First-principles data

Q: What does HSE06 give for a film, in (110) orientation, of V2MoMn (about 8 Å thick)?
A: The N(E) within ~0.2 eV of E_F is 0.696 states/eV per atom.

Q: What does LDA give for the (110) surface plane of Mg3VRh4 in P4/mmm (10.8 Å film)?
A: The N(E) within ~0.2 eV of E_F is 0.664 states/eV per atom and the largest atomic spin magnetic moment is 0.014 μ_B.